DFT results

| crystal | space group | case | theory | remark | result |
|---|---|---|---|---|---|
| free-standing ZrO₂ slab (parent phase: polar orthorhombic Pca21, orientation: (010), cation layers: 6) | - | polar axis c, with 2 HF taken up on each face per 27 Å² cell | one-shot HSE06 on r2SCAN+rVV10 orbitals and geometries | not checked against measurements | surface energy γ (mean of both faces, relative to the crystal and free HF at 0 K) -0.7 J m-2; energy with respect to the bulk monoclinic (P21/c) phase and isolated HF at 0 K -143.1 meV per cation; E(parent bulk) − E(monoclinic P21/c bulk) 62.4 meV per cation; integral adsorption energy per HF, starting from the uncovered film (negative for exothermic uptake) -2.079 eV |
| a free-standing (100) film of 4 cation layers cut from polar orthorhombic (Pca21) Hf0.5Zr0.5O2 | - | polar axis c, Hf and Zr in alternate planes, bare | LDA on r2SCAN+rVV10 geometries | not checked against measurements; it may have no barrier to the lower form; only metastable | surface energy γ (mean of both faces) 1.8 J m-2; relative energy ΔE referenced to monoclinic P21/c bulk 755.6 meV per cation; vacuum-level shift on going from the negatively to the positively polarised face -0.05 eV |
| unsupported 7-cation-layer HfO₂ (001) slab cleaved from the monoclinic P21/c phase | - | bare | PBEsol on r2SCAN+rVV10 geometries | not checked against measurements | surface energy γ (mean of both faces) 1.7 J m-2; relative energy ΔE referenced to monoclinic P21/c bulk 400.2 meV per cation; magnitude of the vacuum-level offset between the two faces 0.02 eV |
| free-standing TiO₂(110) thin film (rutile, P42/mnm, 4 cation layers) | - | 2×1 cell, with 5 H2O taken up on each face per 38 Å² cell | one-shot HSE06 on r2SCAN+rVV10 orbitals and geometries | the same calculation in r2SCAN+rVV10 missed its lab check | surface energy γ (mean of both faces, relative to the crystal and free H2O at 0 K) -0.7 J m-2; integral adsorption energy per H₂O, starting from the uncovered film (negative for exothermic uptake) -0.565 eV |
| free-standing (001) nanosheet of β-Ga₂O₃ (C2/m) containing 6 layers of cations | - | indexed on a 12.2 × 3.0 × 5.8 Å cell, 2×1 cell, with 5 H2O taken up on each face per 37 Å² cell | r2SCAN on r2SCAN+rVV10 geometries | the same calculation in r2SCAN+rVV10 missed its lab check | surface energy γ (mean of both faces, relative to the crystal and free H2O at 0 K) -1.1 J m-2; integral adsorption energy per H₂O, starting from the uncovered film (negative for exothermic uptake) -1.240 eV |
| a free-standing (100) film of 5 cation layers cut from α-PbO2-type (Pbcn) GeO2 | - | indexed on a 4.3 × 5.3 × 4.8 Å cell, bare | PBEsol on r2SCAN+rVV10 geometries | not checked against measurements | surface energy γ (mean of both faces) 1.6 J m-2; relative energy E_rel (bulk P42/mnm rutile = 0) 615.8 meV per cation; ΔE_bulk of the parent crystal vs. rutile (P42/mnm) 98.0 meV per cation; magnitude of the vacuum-level offset between the two faces 0.01 eV |
| wurtzite ZnO (0001) slab model (space group P63mc, 3 cation layers, no substrate) | - | 2×2 cell, with 1 × (O²⁻ added on the positive face and O²⁻ taken off on the negative face) per 36 Å² cell | r2SCAN+rVV10 | not checked against measurements | surface energy γ (mean of both faces) 1.8 J m-2; energy above the bulk wurtzite phase (P63mc) 662.8 meV per cation; vacuum-level shift on going from the negatively to the positively polarised face -0.16 eV |
| unsupported 8-cation-layer slab model of the (0001) surface of α-Al₂O₃ (corundum, R3̄c) | - | indexed on a 4.8 × 4.8 × 13.0 Å cell, with 1 × (O replaced by NH) on each face per 20 Å² cell | one-shot HSE06 on r2SCAN+rVV10 orbitals and geometries | not checked against measurements | surface energy γ (mean of both faces, relative to the crystal and free NH3 and H2O at 0 K) 3.0 J m-2; energy relative to the bulk α (corundum, R-3c) phase and free NH3 and H2O at 0 K 452.7 meV per cation; energy of reaction of the bare film with NH₃ to release H₂O, per O replaced by NH (exothermic if negative) 1.494 eV |
| AlNi | Pm3̄m, no. 221 | (100) crystal face, with Al as the outermost atomic layer,, unreconstructed | RPBE on rescaled PBEsol geometries | not checked against measurements | surface energy γ (chemical potentials midway between the pure elements' limits) 1.9 J m-2 |